Computed values

| Compound | Symmetry | Theory | Remark | Formation energy [eV/atom] | expt. |
|---|---|---|---|---|---|
| CsLiCdF$_6$ | P-31c | PET-MAD-S 1.6 (machine-learned potential) | - | -2.12 | - |
| In$_4$N$_2$PSb | R3m | rev-vdW-DF2 | - | 0.15 | - |
| K5PdAgO2 | P4/mmm | GAM | - | -0.56 | - |
| L12 Pd$_3$Sn | Pm-3m | DFT-r2SCAN | - | -0.51 | - |
| Ta$_8$Ni$_3$Pt | I4/m | DFT-r2SCAN | - | -0.30 | - |
| MgLaAgPb$_2$ | I-4m2 | PET-MAD-S 1.6 (machine-learned potential) | - | -0.39 | - |
| AuCu2GeTe4 | I-42m | DFT-PBEsol | - | -0.05 | - |
| Sc$_2$AsSb | P6$_3$/mmc | DFT-PBEsol | - | -1.19 | - |
| Ge4STe3 | R3m | DFT (LDA) | doubtful: it includes the strain energy of another functional's geometry | -0.12 | - |
| A15 V$_3$Sn | - | DFT (LDA) | doubtful: it includes the strain energy of another functional's geometry | -0.10 | formation enthalpy = -66.9 kJ/mol (cubic, 298 K) |
| NbCo4Al5 | P4/mmm | DFT-r2SCAN | doubtful: it includes the strain energy of another functional's geometry | -0.53 | - |
| Ru2RhNi2Ti5 | R-3m | DFT-r2SCAN | - | -0.63 | - |